Crystal, Symmetry, Theory, Result
HfTiO4, P1, DFT-r2SCAN, Ti–O nearest-neighbor distance 1.85 Å; Hf–O nearest-neighbor distance 2.01 Å
K2HfOsO6, "Fm-3m, No. 225", DFT-r2SCAN, Os–O nearest-neighbor distance 1.92 Å; Hf–O nearest-neighbor distance 2.08 Å; K–O nearest-neighbor distance 2.82 Å
Ag5Zn2Al5, "C2/m, No. 12", DFT-r2SCAN, Zn–Al nearest-neighbor distance 2.74 Å; Ag–Al nearest-neighbor distance 2.76 Å
SeF, "P1, No. 1", r2SCAN+rVV10, Se–F nearest-neighbor distance 1.71 Å; Se–Se nearest-neighbor distance 2.32 Å
La5YAl6, Immm, DFT-r2SCAN, Y–Al nearest-neighbor distance 3.12 Å; La–Al nearest-neighbor distance 3.21 Å
Rb2KAlAs2, Ibam, r2SCAN+rVV10, Al–As nearest-neighbor distance 2.54 Å; K–As nearest-neighbor distance 3.25 Å; Rb–As nearest-neighbor distance 3.40 Å
Ti5Ru4Cu, "P4/mmm, No. 123", DFT-r2SCAN, Ti–Ru nearest-neighbor distance 2.64 Å; Ti–Cu nearest-neighbor distance 2.66 Å
Rh3Ir2Cu, "P4/mmm, No. 123", DFT-r2SCAN, Rh–Cu nearest-neighbor distance 2.63 Å; Rh–Ir nearest-neighbor distance 2.66 Å; Rh–Rh nearest-neighbor distance 2.70 Å
Ac2SnAt2, "R-3m, No. 166", r2SCAN+rVV10, Ac–Sn nearest-neighbor distance 3.33 Å; Ac–At nearest-neighbor distance 3.52 Å
Ti3Te3S, "P2_1/m, No. 11", DFT-r2SCAN, Ti–S nearest-neighbor distance 2.40 Å; Ti–Te nearest-neighbor distance 2.70 Å
Rb2KReO4, "I-4, No. 82", DFT-r2SCAN, Re–O nearest-neighbor distance 1.82 Å; K–O nearest-neighbor distance 2.68 Å; Rb–O nearest-neighbor distance 2.82 Å
ordered W0.5Mo0.5TeSe, "P3m1, No. 156", r2SCAN+rVV10, Mo–Se nearest-neighbor distance 2.55 Å; W–Se nearest-neighbor distance 2.56 Å; Mo–Te nearest-neighbor distance 2.70 Å; W–Te nearest-neighbor distance 2.70 Å
KGe3SbO9, P-6c2, DFT-r2SCAN, Ge–O nearest-neighbor distance 1.74 Å; Sb–O nearest-neighbor distance 1.97 Å; K–O nearest-neighbor distance 2.88 Å
Pd6Au2B, "Fm-3m, No. 225", DFT-r2SCAN, Pd–B nearest-neighbor distance 2.06 Å; Pd–Au nearest-neighbor distance 2.86 Å
Ba2Ag3Au4In, "P-4m2, No. 115", DFT-r2SCAN, Ag–Au nearest-neighbor distance 2.70 Å; Au–In nearest-neighbor distance 2.79 Å; Ba–Au nearest-neighbor distance 3.53 Å
CoPtS4, "C2/m, No. 12", r2SCAN+rVV10, Co–S nearest-neighbor distance 2.24 Å; Pt–S nearest-neighbor distance 2.36 Å
UP2O7, "Pna2_1, No. 33", r2SCAN+U, P–O nearest-neighbor distance 1.49 Å; U–O nearest-neighbor distance 2.24 Å
LiNd5Se8, "I-4, No. 82", r2SCAN+rVV10, Li–Se nearest-neighbor distance 2.90 Å; Nd–Se nearest-neighbor distance 2.95 Å
Li2ZnSe2, "P3m1, No. 156", r2SCAN+rVV10, Li–Se nearest-neighbor distance 2.45 Å; Zn–Se nearest-neighbor distance 2.46 Å
Na2Ag2CdCl6, "C2/m, No. 12", DFT-r2SCAN, Cd–Cl nearest-neighbor distance 2.59 Å; Ag–Cl nearest-neighbor distance 2.69 Å; Na–Cl nearest-neighbor distance 2.76 Å
Cu9Ta16O48, "Fmmm, No. 69", r2SCAN+U, Ta–O nearest-neighbor distance 1.92 Å; Cu–O nearest-neighbor distance 1.98 Å
MnNiRuSi, "F-43m, No. 216", DFT-r2SCAN, Mn–Ni nearest-neighbor distance 2.52 Å; Mn–Ru nearest-neighbor distance 2.52 Å; Ni–Si nearest-neighbor distance 2.52 Å
SrHoSi4N7, "P6_3mc, No. 186", DFT-r2SCAN, Si–N nearest-neighbor distance 1.70 Å; Ho–N nearest-neighbor distance 2.29 Å; Sr–N nearest-neighbor distance 2.93 Å
Ca2NiRh3Si4, "P-4m2, No. 115", DFT-r2SCAN, Ni–Si nearest-neighbor distance 2.37 Å; Rh–Si nearest-neighbor distance 2.37 Å; Ca–Rh nearest-neighbor distance 3.10 Å